DFT results

1. Ba2HfS2Se2 (I4/mmm): r2SCAN (remark: without LO-TO splitting) highest-frequency Γ mode without LO–TO splitting 343 cm-1
2. tetragonal SrMg2Sn2 intermetallic (I4/mmm), uniaxially strained by +2.4% along [110]: PBEsol (remark: without LO-TO splitting) highest-frequency Γ mode without LO–TO splitting 247 cm-1
3. orthorhombic Gd3Pd2Rh4In3 intermetallic (Imm2): MVS density of states N(E) averaged over approximately EF ± 0.4 eV 0.542 states/eV per atom, spin polarization ratio near the Fermi energy 6.01 %, max. atomic spin moment ms 6.848 Bohr magnetons
4. trigonal Hf2N2S (P-3m1): HSE06 calculated electronic band gap 1.73 eV
5. orthorhombic vanadium carbide (V4C3) (Cmmm): PBEsol (remark: doubtful: two programs disagree under PBEsol) heat of formation -0.58 eV atom⁻¹
6. tetragonal cadmium zinc tin antimonide (CdZnSn2Sb4) (I-4): SevenNet-l3i5 (machine-learned potential) c44 11.34 GPa, Voigt-Reuss-Hill Poisson ratio ν_VRH 0.386, polycrystalline longitudinal elastic wave velocity vl 3.055 km s⁻¹, transverse wave speed cT in a polycrystalline solid 1.319 km s⁻¹, ΘD (elastic) 136.3 K
7. Al2NP (R3m): PET-OMat-S (machine-learned potential) heat of formation -0.70 eV atom⁻¹
8. LuHfSbO6 (P312): PBEsol cell volume per atom 12.8 Å³/atom
9. monoclinic InLa2SbTe6 (Cm): HSE06+D3(BJ) heat of formation -0.92 eV atom⁻¹
10. Zr4CN3 (Pmmm): r2SCAN (remark: without LO-TO splitting) highest-frequency Γ mode without LO–TO splitting 575 cm-1
11. Pb3Si4Ge7 (R3m), on the lattice of Sn3Si4Ge7: MS1 density of states N(E) averaged over approximately EF ± 0.4 eV 0.146 states/eV per atom
12. Au2Ga2SSe3 (C2): AM05 heat of formation -0.30 eV atom⁻¹
13. hexagonal cesium yttrium thallium selenide (CsY2TlSe4) (P-6m2): r2SCAN cell volume per atom 30.8 Å³/atom
14. monoclinic copper zinc aluminum selenide (CuZnAlSe3) (Cm): PET-OMat-S+D3(BJ) (machine-learned potential) cell volume per atom 21.8 Å³/atom
15. Ti6CN5 (R32): PBEsol density of states N(E) averaged over approximately EF ± 0.4 eV 0.714 states/eV per atom, spin polarization ratio near the Fermi energy 15.62 %, polycrystalline shear modulus in the Voigt-Reuss-Hill approximation 144.8 GPa, VRH Young's modulus 367.8 GPa, c11 502.0 GPa, c12 158.4 GPa
16. Hg4MgS5 (R3m): PBEsol c44 13.85 GPa, Voigt-Reuss-Hill Poisson ratio ν_VRH 0.377, polycrystalline longitudinal elastic wave velocity vl 3.492 km s⁻¹, transverse wave speed cT in a polycrystalline solid 1.552 km s⁻¹, ΘD (elastic) 178.9 K